r²SCAN run on chalcopyrite LiGaTe2 (space group I-42d) finished: elongation of the Wulff shape = 1.09, ECS flatness = 1, percentage area of the main crystallographic form in the equilibrium habit = 47.2 %, area-weighted mean surface energy from the Wulff construction = 0.35 J m-2, sphericity of the equilibrium crystal shape = 0.93
a search for surface states (r2SCAN) run on IrSbSe4 (space group C2/m, no. 12) finished: computed intrusion of empty surface bands into the bulk gap = 0.00 eV, computed extension of filled surface states into the gap from the valence band edge = 0.00 eV, computed energy range of the band gap covered by surface states = 0.00 eV
B3LYP run on calcium cadmium selenide (CaCd15Se16) (space group Im-3m, no. 229) finished: total magnetic moment per atom = 0.0 μB/atom
r²SCAN run on zirconium copper germanide (ZrCuGe) (space group Pnma, no. 62), (112)-oriented surface finished: surface energy per unit area = 1.7 J m-2
r2SCAN+rVV10 run on YZrRu2 (space group P4/mmm), (210) surface finished: work function = 3.6 eV
r²SCAN run on eta-Ti3N2 (space group R-3m) finished: elongation of the Wulff shape = 1.1, ECS flatness = 1, percentage area of the main crystallographic form in the equilibrium habit = 91 %, area-weighted mean surface energy from the Wulff construction = 1.823 J m-2, 5 nm particle formation energy = -1.488 eV atom⁻¹, sphericity of the equilibrium crystal shape = 0.83
r²SCAN run on Ta2VC3 (space group P-3m1), neutral C vacancy finished: change in net spin moment caused by a single vacancy = 0.02 μ_B
r2SCAN+rVV10 run on (21-3) BaGa2GeS6 surface (space group P1, no. 1) (remark: from the mean of two faces 0.3 eV apart; a learned potential puts a cut that couldn't be used 0.18 J/m² lower) finished: χ (semilocal DFT) = 3.58 eV, ionization potential (semilocal DFT) = 6.66 eV
r2SCAN+rVV10 run on As4Te4 (space group P21/c), (10-4) surface finished: surface energy per unit area = 0.2 J m-2
r²SCAN run on Rb3MnBr5 (space group I4/mcm), (100) surface finished: valence band maximum below the vacuum level = 5.6 eV
HSE06 run on cesium bismuth magnesium selenide (CsBiMgSe3) (space group P2_1/m, no. 11) finished: computed smallest direct gap = 2.50 eV, computed Eg^SOC = 1.64 eV
r2SCAN+rVV10 run on aluminum bismuth arsenide (Al2BiAs) (space group I-42d, no. 122) finished: total magnetic moment per atom = 0.0 μB/atom
r²SCAN run on hexagonal Pd2Ge (space group P-62m), interstitial B finished: Eb of one added B atom = -1.10 eV, volume occupied by a single inserted B atom = 9.8 Å³, ΔM_tot of the cell on adding one B atom = 0.00 μ_B
r2SCAN+rVV10 run on ThCr2Si2-type BaRu2As2 (space group I4/mmm), no spin finished: ΔEf = -0.8 eV atom⁻¹
G0W0@r2SCAN run on barium tin oxide (BaSn3O4) (space group P-62c, no. 190), gap: G0W0, wavelength: 589, thickness: 500 finished: computed G0W0 band gap used for the scissor correction of the spectrum = 3.05 eV
r²SCAN run on (010) Dy3SiS2 surface (space group Immm, no. 71) finished: work function = 2.9 eV
r²SCAN run on hafnium cobalt silicide (HfCo2Si2) (space group I4/mmm, no. 139) finished: ΔEf = -0.7 eV atom⁻¹
rev-vdW-DF2 run on bismuth telluride (Bi3Te4) (space group R-3m, no. 166) finished: atomic volume = 35 Å^3/atom
r²SCAN run on CaCu2Ge2 (space group I4/mmm), (001) surface finished: surface energy per unit area = 1.2 J m-2
r2SCAN+rVV10 run on Cs3Au3Bi2 (space group R-3m) finished: bulk modulus K = 19 GPa
r2SCAN+U run on calcium nickel rhenium oxide (Ca7Ni12ReO32) (space group Cm, no. 8) finished: density = 4.80 g cm⁻³, formation energy ΔEcp relative to the most competing phases = 90 meV/atom
the study of a defect (r2SCAN, against HSE06's band edges) run on scandium indium oxide (Sc2In4O9) (space group P-3c1, no. 165), Cu interstitial finished: defect formation energy at mid-gap under the most favorable growth conditions = 1.40 eV, energy to form the interstitial from its elemental reservoir at a mid-gap Fermi level = 1.40 eV
r²SCAN run on Sr2Ni9Ga (space group Cmmm), (010) surface finished: work function = 2.8 eV
r2SCAN for the defects, against the other code's G0W0 band edges run on calcium aluminum oxide (CaAl4O7) (space group C2/c, no. 15) finished: p-type doping limit above the G0W0 VBM = 2.10 eV, E_CBM(G0W0) − EF at the n-type doping limit = -0.01 eV
HSE06 run on HoTeI (space group Pmmn, no. 59) (remark: 4f levels left out) finished: computed E_gap = 2.0 eV
r2SCAN+rVV10 run on MgHg2Te3 (space group Cc), neutral Hg vacancy finished: change in net spin moment caused by a single vacancy = 0.00 μ_B
r²SCAN run on hafnium copper phosphide (Hf2CuP) (space group P2_1/m, no. 11) (remark: 61% if the elements aren't told apart) finished: percentage area of the main crystallographic form in the equilibrium habit = 31 %
r²SCAN run on hafnium selenide (Hf3Se2) (space group I4/mmm, no. 139) finished: density = 10.55 g cm⁻³, formation energy ΔEcp relative to the most competing phases = 25 meV/atom, atomization energy per atom = 5.95 eV atom⁻¹, density of states at the Fermi energy = 0.29 per eV per atom
r2SCAN+U run on cesium manganese oxide (Cs2MnO4) (space group Pnma, no. 62) finished: ΔEf = -1.7 eV atom⁻¹
r²SCAN run on thallium fluoride (TlF3) (space group Immm, no. 71), (110)-oriented surface finished: valence band maximum below the vacuum level = 9.7 eV
r²SCAN run on titanium sulfide (TiS) (space group P6_3/mmc, no. 194) finished: G-modulus = 83 GPa, modulus of elasticity in tension = 210 GPa
r²SCAN run on lanthanum rhodium silicide (LaRh3Si2) (space group Imma, no. 74) finished: bulk modulus K = 176 GPa